First-principles data

We ran Boltzmann equation in r2SCAN, with Mg's mass set to 109.8 on MgAl2O4 spinel (space group Fd-3m) (temperature: 300, grain: 20, mass of: Mg, mass: 109.8) and found that its mean lattice thermal conductivity in grains of 20 nm at 300 K by the Boltzmann equation in r2SCAN, with one element's mass changed is 8.08 W/(m K).
When wurtsalt ZnZrN₂ (temperature: 300, grain: 20, mass of: N, mass: 4.0) is calculated with Boltzmann equation in r2SCAN, with N's mass set to 4, the mean lattice thermal conductivity in grains of 20 nm at 300 K by the Boltzmann equation in r2SCAN, with one element's mass changed is 4.63 W/(m K).
When Ca3Hf2O7 (space group Cmc21) (temperature: 300, grain: 20, mass of: Hf, mass: 118.7) is calculated with Boltzmann equation in r2SCAN, with Hf's mass set to 118.7, the mean lattice thermal conductivity in grains of 20 nm at 300 K by the Boltzmann equation in r2SCAN, with one element's mass changed is 2.14 W/(m K).
When CsPd2O3 (space group R-3m) (temperature: 300, grain: 20, mass of: O, mass: 64.0) is calculated with Boltzmann equation in r2SCAN, with O's mass set to 64, the mean lattice thermal conductivity in grains of 20 nm at 300 K by the Boltzmann equation in r2SCAN, with one element's mass changed is 2.21 W/(m K).
We ran Boltzmann equation in r2SCAN, with Si's mass set to 89 on CdZnSi₂P₄ (space group I4̄, tetragonal) (temperature: 300, grain: 20, mass of: Si, mass: 89.0) and found that its mean lattice thermal conductivity in grains of 20 nm at 300 K by the Boltzmann equation in r2SCAN, with one element's mass changed is 2.93 W/(m K).
We ran Boltzmann equation in r2SCAN+rVV10, with Mg's mass set to 6 on rock-salt magnesium selenide (temperature: 300, grain: 20, mass of: Mg, mass: 6.0) and found that its mean lattice thermal conductivity in grains of 20 nm at 300 K by the Boltzmann equation in r2SCAN, with one element's mass changed is 4.59 W/(m K).
We ran Boltzmann equation in r2SCAN, with Zn's mass set to 112.4 on defect chalcopyrite zinc aluminum selenide (temperature: 300, grain: 20, mass of: Zn, mass: 112.4) and found that its mean lattice thermal conductivity in grains of 20 nm at 300 K by the Boltzmann equation in r2SCAN, with one element's mass changed is 1.61 W/(m K).
We ran Boltzmann equation in r2SCAN, with Hf's mass set to 122 on NdHfSbO₆ (space group P312, trigonal) (temperature: 300, grain: 20, mass of: Hf, mass: 122.0) and found that its mean lattice thermal conductivity in grains of 20 nm at 300 K by the Boltzmann equation in r2SCAN, with one element's mass changed is 3.01 W/(m K).
We ran Boltzmann equation in r2SCAN, with Si's mass set to 65.4 on chalcopyrite zinc silicon diarsenide (temperature: 300, grain: 20, mass of: Si, mass: 65.4) and found that its mean lattice thermal conductivity in grains of 20 nm at 300 K by the Boltzmann equation in r2SCAN, with one element's mass changed is 3.94 W/(m K).
We ran Boltzmann equation in r2SCAN+rVV10, with Zn's mass set to 32.1 on Zn4TeS3 (space group R3m) (temperature: 300, grain: 20, mass of: Zn, mass: 32.1) and found that its mean lattice thermal conductivity in grains of 20 nm at 300 K by the Boltzmann equation in r2SCAN, with one element's mass changed is 3.73 W/(m K).
When double perovskite lanthanum magnesium titanate (temperature: 300, grain: 20, mass of: La, mass: 40.0) is calculated with Boltzmann equation in r2SCAN, with La's mass set to 40, the mean lattice thermal conductivity in grains of 20 nm at 300 K by the Boltzmann equation in r2SCAN, with one element's mass changed is 2.98 W/(m K).
When Be₄Te₃Se (space group P4̄m2, tetragonal) (temperature: 300, grain: 20, mass of: Be, mass: 24.3) is calculated with Boltzmann equation in r2SCAN+rVV10, with Be's mass set to 24.3, the mean lattice thermal conductivity in grains of 20 nm at 300 K by the Boltzmann equation in r2SCAN, with one element's mass changed is 6.05 W/(m K).
When CuHg₂AlTe₄ (space group I4̄, tetragonal) (temperature: 300, grain: 20, mass of: Hg, mass: 65.4) is calculated with Boltzmann equation in r2SCAN, with Hg's mass set to 65.4, the mean lattice thermal conductivity in grains of 20 nm at 300 K by the Boltzmann equation in r2SCAN, with one element's mass changed is 0.79 W/(m K).